Computed values

r²SCAN+rVV10 run on free-standing (110) slab of monoclinic (P21/c) ZrO2 with 8 cation layers, exchange of one O for 2 F on both faces, 2 per face per 39 Å² cell (remark: not checked against measurements) finished: average bond length d of surface F atoms with 1 cation neighbor = 1.89 angstrom, average Bader charge q(F) at surface sites with 1 nearest-neighbour cation = -0.66 e, average bond length d_avg of surface F coordinated to 2 metal atoms = 2.15 angstrom, ⟨q_Bader⟩ of surface F_2c = -0.77 e, average bond length d_avg of surface F coordinated to 3 metal atoms = 2.25 angstrom, ⟨q_Bader⟩ of surface F_3c = -0.78 e